First-principles data

monoclinic Sn8Si7C in Cm / DFT-PBEsol / lattice constant a: 7.195 Å / lattice constant b: 4.152 Å / lattice constant c: 27.46 Å